Simulation summary

Formula & Symmetry & System & Functional & Remark & Result \\
\hline
C₄H₆ & C2/m & biaxial ε∥ = -2.25%, (001) plane & HSE06+D3(BJ) & doubtful & directionally averaged hole effective mass (harmonic mean) 1.172 m_0 \\
FeIr₈ & I4/mmm & biaxial ε∥ = +1%, (001) plane & SevenNet-0 (machine-learned potential) & - & energy difference ΔE with respect to the unstrained lattice 1.935 meV atom⁻¹; average in-plane normal stress (+ tensile, − compressive) 2.103 GPa \\
MgIn₂ & I4/mmm & - & r2SCAN & - & DOS within ~0.2 eV of EF 0.419 states/eV per atom; mean Fermi velocity ⟨vF⟩ 11.65 10⁵ m/s \\
Li₉BiSb₂ & Immm & +1.5% biaxial (001) strain at constant perpendicular cell length & GLLB-SC & - & directionally averaged hole effective mass (harmonic mean) 0.283 m_0 \\
Sr₄Cd₃Ga & Pmm2 & - & HISS & - & DOS within ~0.2 eV of EF 0.630 states/eV per atom \\
TiVNiSi₃ & Amm2 & - & MACE-MPA-0 (machine-learned potential) & - & incompressibility 161 GPa \\
RhLiZnGa & Pm & +2.25% strain applied along the [001] axis & MACE-MPA-0 (machine-learned potential) & - & energy difference ΔE with respect to the unstrained lattice 2.588 meV atom⁻¹; longitudinal stress in uniaxial tension (+) or compression (−) 2.501 GPa \\
silver indium telluride & Pmn2₁ & - & PBEsol & - & DOS within ~0.4 eV of EF 0.119 states/eV per atom; energy relative to the ordered I4̄2d structure 47.84 meV atom⁻¹ \\
TiCoPtAl & I4̄m2 & - & HSE06 & - & frequency of the lowest Γ-point optical mode (negative values denote imaginary frequencies) 134.6 cm⁻¹ \\
Ba₂CuP₂ & Cmc2₁ & - & r2SCAN & - & DOS within ~0.2 eV of EF 0.587 states/eV per atom \\
Ti₄InPbN₂ & P6̄m2 & -3.6% biaxial (0001) strain at constant perpendicular cell length & r2SCAN & - & mean nearest-neighbour distance 2.286 Å; d_min(N–first shell) 2.071 Å; d_max from N to its first coordination shell 2.091 Å \\
ScCu₂Zn & Fm3̄m & - & PET-MAD-S 1.6 (machine-learned potential) & - & VRH shear modulus G 31.83 GPa; isotropic Young's modulus in the Voigt–Reuss–Hill (VRH) scheme 86.09 GPa; elastic stiffness coefficient c11 117.1 GPa; elastic stiffness coefficient c12 87.02 GPa; elastic stiffness coefficient c44 52.34 GPa; Voigt-Reuss-Hill Poisson ratio ν_VRH 0.352 \\